1. HgP2 (0 0 1) surface (P4_32_12, No. 96), 9.8 Å film: HSE06 hybrid DFT electron affinity 3.21 eV
2. Ba2AuCuAs2 (P-6m2), (11-20) surface, 4.4 Å film: r2SCAN+D3(BJ)-ATM+SOC electron affinity 2.10 eV
3. RbK2NbO4 (1 0 0) surface (I-42m, No. 121), 8.9 Å film: HSE06 hybrid DFT electron affinity 2.33 eV
4. SrCaTe4 (P4/nbm), (100) surface, 13.7 Å film: N12 electron affinity 3.50 eV
5. FrCdI3 (C2/m), (001) surface, 12.2 Å film: r2SCAN+rVV10 electron affinity 2.62 eV
6. InGaSe2 (Pmm2, No. 25), 2D sheet, 2 layers: DFT-LDA electron affinity 4.62 eV
7. La2CrO6 (0 0 1) surface (C2/c, No. 15), 4.0 Å film: optB88-vdW electron affinity 2.75 eV
8. Cs2CdGeTe4 (1 0 0) surface (I-42m, No. 121), 18.0 Å film: TM electron affinity 3.96 eV
9. Ga6Te5Se (Cm, No. 8), 2D sheet, 2 layers: TASK (remark: doubtful) electron affinity 2.98 eV
10. Cd2Zn3STe4 (11-20) surface (R3m, No. 160), 8.6 Å film: GGA-PBEsol electron affinity 3.77 eV
11. orthorhombic perovskite YInO3 (1 0 0) surface, 5.8 Å film: GGA-PBEsol electron affinity 3.80 eV
12. ZrW2O8, As replacing O (1-fold site) in a sheet, 1 in 24: HSE12s (remark: doubtful) electron affinity 5.87 eV
13. KBa2BiO5 (1 0 0) surface (Immm, No. 71), 8.6 Å film: GGA-PBEsol electron affinity 2.80 eV
14. Na3Ca2TaO6 (0 0 1) surface (Fddd, No. 70), 4.9 Å film: HSE06 hybrid DFT electron affinity 1.04 eV
15. PbFCl-type YOCl (1 0 0) surface, 7.7 Å film: GGA-PBEsol electron affinity 1.99 eV
16. K2Li2SnTe4 (1 1 0) surface (Fmm2, No. 42), 8.6 Å film: DFT-LDA electron affinity 4.27 eV
17. FeSeO4 (Pmn21), (100) surface, 11.9 Å film: r2SCAN meta-GGA (remark: not the ground state) electron affinity 4.82 eV
18. alpha-NaVO3 (0 0 1) surface, 11.1 Å film: WC electron affinity 3.67 eV
19. RaO, film with its surfaces parallel to the (11-20) planes, about 12 Å thick, with Ba for the outermost Ra: GGA-PBEsol electron affinity 0.79 eV
20. In5N2PAs2 (Imm2), (100) surface, 7.8 Å film: GGA-PBEsol electron affinity 4.37 eV
21. CsCo3O6 (1 0 0) surface (C2/m, No. 12), 9.4 Å film: HISS (remark: doubtful: this k-mesh is coarse for a metal) electron affinity 4.51 eV
22. Ti2Se3 (R-3c), (10-11) surface, 7.8 Å film: HSE06 hybrid DFT electron affinity 4.49 eV
23. InGaSb2 (1 1 0) surface (Pmc2_1, No. 26), 3.9 Å film: DFT-LDA electron affinity 3.92 eV
24. ZnBr2 (I-42d), (110) surface, 6.1 Å film: GGA-PBEsol electron affinity 3.68 eV